| formula | case | method | remark | result |
|---|---|---|---|---|
| perovskite SrTiO3/BaZrO3 (111) superlattice | 2 and 2 cation planes in turn, stress-free, space group P1 | r2SCAN+rVV10 | not checked against measurements | share of O in the valence band edge 0.98; share of Ti in the conduction band edge 0.81; share of Zr in the conduction band edge 0.11 |
| perovskite SrHfO3 with 1 Hf replaced by Ce in a supercell of 8 formula units | stress-free, space group P-1 | r2SCAN+rVV10 | not checked against measurements | share of O in the valence band edge 0.83; share of Ce in the valence band edge 0.12; share of Ce in the conduction band edge 0.99 |
| rutile-phase TiO2 containing 1 Y in place of Ti and 1 Cl in place of O per 16 formula units | lowest arrangement found, stress-free, space group Cm | r2SCAN+rVV10 | not checked against measurements; the rutile cell can't hold a distortion that may lower it | share of O in the valence band edge 0.94; share of Ti in the conduction band edge 0.95; share of O in the conduction band edge 0.05 |
| perovskite SrZrO3 with 1 Sr replaced by Mg in a supercell of 8 formula units | stress-free, space group Pm | r2SCAN+rVV10 | not checked against measurements | share of O in the valence band edge 0.96; share of Zr in the conduction band edge 0.84; share of Sr in the conduction band edge 0.09; share of O in the conduction band edge 0.07 |